First-principles data

Within DFT-r2SCAN, CaPt3Si2 (C2/m) is found to have a states at Fermi level with spin-orbit coupling of 0.35 per eV per atom and a cohesive energy with spin-orbit coupling of 5.43 eV/atom.
Ti6PtGa (Pm-3) was studied in DFT-r2SCAN, where its interband ε2 (0.5 eV) equals 75, its interband ε2 (0.75 eV) equals 59, its interband ε2 (1 eV) equals 51, its interband ε2 (1.25 eV) equals 44, its interband ε2 (1.5 eV) equals 45 and its interband ε2 (2 eV) equals 18.
Within r2SCAN+U, Sr3CaMnTi3O12 (Pma2) is found to have an electrons per atom (filled shells, Mn 3d) of 4.8, a band centre from the valence band top (filled shells, Mn 3d) of -4.14 eV, an electrons per atom (filled shells, Ti 3d) of 1.9, a band centre from the valence band top (filled shells, Ti 3d) of -3.34 eV, an electrons per atom (filled shells, O 2p) of 5.1 and a band centre from the valence band top (filled shells, O 2p) of -2.28 eV.
Within DFT-r2SCAN, MgPdPt14 (P4/mmm) is found to have a nearest neighbours (Pt–Pt) of 2.76 Å, a nearest neighbours (Mg–Pt) of 2.77 Å and a nearest neighbours (Pd–Pt) of 2.77 Å.
Within DFT-r2SCAN, Y2RuAl4Ge2 (I4/mmm) is found to have a wavelength (dip in reflectance) of 490 nm and a reflectance (dip in reflectance) of 41 %.
Y2Pt4Ga3Ge (P-4m2) was studied in DFT-r2SCAN, where its width of hyperbolic range equals 0.00 eV and its mean interband ε2 from 800 to 2500 nm equals 47.
BaSe2S (Cc) was studied in r2SCAN+rVV10, where its nearest neighbours (Se–S) equals 2.27 Å and its nearest neighbours (Ba–S) equals 3.23 Å.
Within DFT-r2SCAN, CeGdAs (I4/mmm) is found to have an interband ε2 (3 eV) of 13 and an interband ε2 (5 eV) of 8.0.